## Ni16Ge15Te (Pm), dilute Te solute
DFT (r2SCAN) results
heat of solution of the dopant: 0.90 eV
heat of solution of the dopant at saturation: 1.08 eV
change of volume by one atom of the dopant: 9.6 Å³
binding energy of the dopant with a vacancy: 0.69 eV

## MoZr7B16 (P6/mmm), dilute Mo dopant
DFT (r2SCAN) results
heat of solution of the dopant: -0.64 eV
heat of solution of the dopant at saturation: 0.70 eV
change of volume by one atom of the dopant: -5.4 Å³
binding energy of the dopant with a vacancy: 0.84 eV

## WZr7B16 (P6/mmm), dilute W dopant
DFT (r2SCAN) results
heat of solution of the dopant: -0.28 eV
heat of solution of the dopant at saturation: 0.82 eV
change of volume by one atom of the dopant: -6.0 Å³
binding energy of the dopant with a vacancy: 0.92 eV

## Ta48Ge15S (P1), dilute S dopant
DFT (r2SCAN) results
heat of solution of the dopant: -1.79 eV
heat of solution of the dopant at saturation: 0.42 eV
change of volume by one atom of the dopant: -5.1 Å³
binding energy of the dopant with a vacancy: 0.50 eV

## Nb35MnN18 (P1), dilute Mn dopant
DFT (r2SCAN) results
heat of solution of the dopant: 0.92 eV
heat of solution of the dopant at saturation: 0.92 eV
change of volume by one atom of the dopant: -2.3 Å³
binding energy of the dopant with a vacancy: 0.66 eV

## WHf15C16 (Im-3m), dilute W dopant
DFT (r2SCAN) results
heat of solution of the dopant: -0.14 eV
heat of solution of the dopant at saturation: 0.22 eV
change of volume by one atom of the dopant: -6.0 Å³
binding energy of the dopant with a vacancy: 0.32 eV

## Al7Cu24As (Pm-3m), dilute As dopant
DFT (r2SCAN) results
heat of solution of the dopant: 0.54 eV
heat of solution of the dopant at saturation: 1.18 eV
change of volume by one atom of the dopant: 2.5 Å³
binding energy of the dopant with a vacancy: 0.25 eV